Simulation summary

Compound & Symmetry & Functional & Average volume per atom [Å³ per atom] \\
\hline
PN2H & P212121 & r²SCAN & 9.7 \\